At the r2SCAN+rVV10//rev-vdW-DF2 level, MoOCl4 on Si-terminated tetragonal MoSi2(112) in the presence of preadsorbed iodine (5.6 × 10¹⁴ atoms/cm²) (supercell area of 1.24 nm²) (remark: the search may have missed a lower arrangement of the layer; a rough estimate, and no saddle; the path's top lies elsewhere) shows a ΔE_pen of the molecule through the layer, relative to the free gas-phase molecule of 0.25 eV.
According to rev-vdW-DF2, the TaF5 adsorbate on the Si termination of TaSi2(10-12) with an existing CH3 adlayer (6.5 CH3 nm⁻²) (supercell area of 1.53 nm²) (remark: a rough estimate, and no saddle) has a ΔE_pen of the molecule through the layer, relative to the free gas-phase molecule of 0.59 eV.
According to rev-vdW-DF2, AlH3(N(CH3)3) adsorbed on Ru(0001) precovered with 3.1 Me-amd per nm² (1.59 nm² cell, Me-amd: N,N'-dimethylacetamidinate) (remark: a rough estimate, and no saddle) has a ΔE_pen of the molecule through the layer, relative to the free gas-phase molecule of 0.10 eV.
According to optB88-vdW//rev-vdW-DF2, AlH(CH3)2 on the Al/Sc-terminated (111) surface of Al3Sc at an initial CH3 coverage of 8.6 nm⁻² (supercell area of 1.16 nm²) (remark: a rough estimate, and no saddle; the path's top lies elsewhere) has a ΔE_pen of the molecule through the layer, relative to the free gas-phase molecule of 0.50 eV.